amorphous oxide with a metal composition of In:Ga:Zn = 1:4:1, O atom (bonded to 1 In and 2 Ga; 3.85 Å from the defect) at an O vacancy (charge +2; the missing O was bonded to 2 Ga and 1 Zn; nearest metals Zn at 2.0 Å, Ga at 2.3 Å, Ga at 2.6 Å, In at 3.0 Å and Ga at 3.7 Å) by LAK on r2SCAN geometries (remark: such values missed their lab check; a learned potential made the glass; includes a lasting rearrangement of the glass) → ¹⁷O QCC (C_Q) 2.51 MHz
amorphous In-Zn-O with In:Zn = 1:2, O atom (bonded to 2 In and 2 Zn; 3.56 Å from the defect) at an O vacancy holding two H (charge +2; as one H on metal and a hydroxyl; the missing O was bonded to 2 In and 2 Zn; nearest metals Zn at 1.9 Å, In at 2.4 Å, Zn at 2.7 Å, In at 2.7 Å and Zn at 3.1 Å) by HSE06 on r2SCAN geometries (remark: such values missed their lab check; a learned potential made the glass) → ¹⁷O QCC (C_Q) -2.79 MHz
amorphous In-Ga-Zn oxide (In:Ga:Zn = 2:3:1), O atom (bonded to 2 In and 1 Ga at 1.83 to 2.17 Å), defect-free, quenched sample 5 by r²SCAN (remark: such values missed their lab check; a learned potential made the glass) → ¹⁷O QCC (C_Q) 5.33 MHz, η (EFG) 0.08
amorphous oxide with a metal composition of In:Ga:Zn = 3:2:1, O atom (bonded to 2 In and 2 Ga at 1.87 to 2.59 Å), non-defective cell, melt-quench realization 6 by HSE06 on r2SCAN geometries (remark: such values missed their lab check; a learned potential made the glass) → ¹⁷O QCC (C_Q) 3.51 MHz
amorphous In-Ga-O with In:Ga = 1:1, O atom (bonded to 3 In and 1 Ga; 3.30 Å from the defect) at an O vacancy (charge 0; the missing O was bonded to 1 In and 2 Ga; nearest metals Ga at 1.5 Å, In at 1.6 Å, Ga at 2.6 Å, Ga at 3.3 Å and In at 3.4 Å) by HSE06 on r2SCAN geometries (remark: such values missed their lab check; a learned potential made the glass) → ¹⁷O QCC (C_Q) -3.61 MHz
amorphous oxide with a metal composition of In:Ga:Zn = 3:1:1, O atom (of a hydroxyl; neighbours In at 2.17 Å (which has 6 O), In at 2.18 Å (6 O); H at 0.979 Å; 0.98 Å from the defect) at interstitial H (charge -1; as a hydroxyl; nearest metals Ga at 2.6 Å, Ga at 2.7 Å, In at 2.7 Å, In at 2.8 Å and In at 3.2 Å) by LAK on r2SCAN geometries (remark: such values missed their lab check; a learned potential made the glass; metals trap two of the electrons, and in HSE06 such forms are almost never as stable as charge +1) → ¹⁷O QCC (C_Q) -5.58 MHz, η (EFG) 0.25
amorphous In-Ga-O with In:Ga = 3:1, O atom (bonded to 3 In and 1 Ga; 2.76 Å from the defect) at an O vacancy (charge 0; the missing O was bonded to 2 In and 2 Ga; nearest metals Ga at 1.5 Å, Ga at 1.7 Å, In at 2.5 Å, In at 2.7 Å and In at 3.6 Å) by HSE06 on r2SCAN geometries (remark: such values missed their lab check; a learned potential made the glass) → ¹⁷O QCC (C_Q) 1.61 MHz
amorphous In-Ga oxide (In:Ga = 2:1), O atom (bonded to 2 In and 1 Ga; 2.93 Å from the defect) at interstitial H (charge -1; as H on metal; nearest metals In at 1.9 Å, In at 2.3 Å, Ga at 3.0 Å, Ga at 3.1 Å and In at 3.2 Å) by HSE06 on r2SCAN geometries (remark: such values missed their lab check; a learned potential made the glass; usually not the lowest form at this charge) → ¹⁷O QCC (C_Q) 6.25 MHz
amorphous oxide with a metal composition of In:Ga:Zn = 5:1:3, O atom (bonded to 2 In and 2 Zn; 3.81 Å from the defect) at an O vacancy holding one H (charge +1; as H on metal; the missing O was bonded to 2 In and 2 Zn; nearest metals In at 1.9 Å, Zn at 2.0 Å, Zn at 2.4 Å, In at 2.6 Å and Ga at 3.5 Å) by r²SCAN (remark: such values missed their lab check; a learned potential made the glass) → ¹⁷O QCC (C_Q) -1.46 MHz, η (EFG) 0.56
amorphous In-Zn-O with In:Zn = 5:1, O atom (bonded to 1 In and 2 Zn; 2.69 Å from the defect) at interstitial H (charge -1; as H on metal; nearest metals Zn at 1.7 Å, In at 2.2 Å, In at 2.4 Å, Zn at 3.1 Å and In at 3.1 Å) by r²SCAN (remark: such values missed their lab check; a learned potential made the glass; usually not the lowest form at this charge; includes a lasting rearrangement of the glass) → ¹⁷O QCC (C_Q) 3.15 MHz, η (EFG) 0.80
amorphous In-Zn-O with In:Zn = 2:1, O atom (bonded to 2 In and 2 Zn; 3.01 Å from the defect) at an O vacancy holding one H (charge -1; as H on metal; the missing O was bonded to 2 In and 2 Zn; nearest metals Zn at 1.8 Å, In at 1.8 Å, Zn at 2.3 Å, In at 2.3 Å and Zn at 3.3 Å) by LAK on r2SCAN geometries (remark: such values missed their lab check; a learned potential made the glass; the structure isn't a minimum in HSE06; it may ionize in a larger cell; metals trap two of the electrons, and in HSE06 such forms are almost never as stable as charge +1) → ¹⁷O QCC (C_Q) 2.51 MHz
amorphous In-Zn-O with In:Zn = 1:1, O atom (bonded to 2 In and 2 Zn; 3.05 Å from the defect) at interstitial H (charge -1; as H on metal; nearest metals Zn at 1.7 Å, Zn at 1.7 Å, Zn at 2.1 Å, In at 3.4 Å and Zn at 3.5 Å) by LAK on r2SCAN geometries (remark: such values missed their lab check; a learned potential made the glass; usually not the lowest form at this charge; includes a lasting rearrangement of the glass; the sign means little, as η is near 1) → ¹⁷O QCC (C_Q) 1.81 MHz
amorphous oxide with a metal composition of In:Ga:Zn = 5:1:6, O atom (bonded to 2 In and 2 Zn; 3.52 Å from the defect) at an O vacancy with one H 2.4 Å away (charge -1; as H on metal; the missing O was bonded to 1 In and 2 Zn; the metals nearest to the vacant site are Zn at 1.5 Å, Zn at 1.6 Å, In at 2.4 Å, Zn at 2.8 Å and Zn at 2.9 Å) by HSE06 on r2SCAN geometries (remark: such values missed their lab check; a learned potential made the glass; it may ionize in a larger cell; metals trap two of the electrons, and in HSE06 such forms are almost never as stable as charge +1; the sign means little, as η is near 1) → ¹⁷O QCC (C_Q) -2.87 MHz
amorphous Ga-Zn-O with Ga:Zn = 2:1, O atom (of a hydroxyl; neighbours Ga at 1.89 Å (which has 5 O); H at 0.963 Å; 0.96 Å from the defect) at interstitial H (charge -1; as a hydroxyl; nearest metals Ga at 2.4 Å, Zn at 2.7 Å, Ga at 2.8 Å, Ga at 3.0 Å and Ga at 3.0 Å) by r²SCAN (remark: such values missed their lab check; a learned potential made the glass; metals trap two of the electrons) → ¹⁷O QCC (C_Q) -7.56 MHz, η (EFG) 0.59
amorphous Ga-Zn-O with Ga:Zn = 5:1, O atom (bonded to 2 Ga and 1 Zn; 1.72 Å from the defect) at an O vacancy holding two H (charge +2; as one H on metal and a hydroxyl; the missing O was bonded to 3 Ga; nearest metals Ga at 1.9 Å, Ga at 2.0 Å, Ga at 2.1 Å, Zn at 3.0 Å and Ga at 3.1 Å) by r²SCAN (remark: such values missed their lab check; a learned potential made the glass) → ¹⁷O QCC (C_Q) 4.31 MHz, η (EFG) 0.87
a-InGaZnO4 obtained at a quenching rate of 3 K ps⁻¹, O atom (bonded to 1 In, 1 Ga and 1 Zn; 2.64 Å from the defect) at interstitial H (charge -1; as a hydroxyl; nearest metals Ga at 2.4 Å, Ga at 2.4 Å, Zn at 2.6 Å, Ga at 3.2 Å and Ga at 3.3 Å) by HSE06 on r2SCAN geometries (remark: such values missed their lab check; a learned potential made the glass; it may ionize in a larger cell; metals trap two of the electrons, and in HSE06 such forms are almost never as stable as charge +1) → ¹⁷O QCC (C_Q) 5.49 MHz